amorphous AlF3, reaction Al(hfac)2* + F* + Hhfac(g) → Al(hfac)3* + HF(g) at a top Al atom (originally bonded to 5 F), 1.39 nm² cell by r2SCAN+rVV10 (remark: not checked against measurements; a state may be metastable; crowded by its periodic images; one site of one small amorphous model) → ΔE of ligand uptake 0.60 eV